Calculations on the (Sb_Si + V_Si) complex in zinc-blende SiGe in F-43m (ordered-alloy cell, N↑ − N↓ equivalent to 1 μB with defect charge 0 and 2 μB with defect charge -1) with HSE06 + one-dimensional multiphonon theory (remark: the same atoms are lower as another defect; the spin is unsure; from an extrapolated curve; other routes probably dominate; such values missed their lab check badly, and real capture can be far faster) yield a hole-capture cross section of the -1 charge state at 450 K, direct multiphonon process of 8e-17 cm², a nonradiative hole capture coefficient at 300 K, direct multiphonon emission, for a centre initially in charge state -1 of 4.6e-11 cm³/s and an activation energy of the hole capture cross section near 300 K for charge state -1 of 0.26 eV.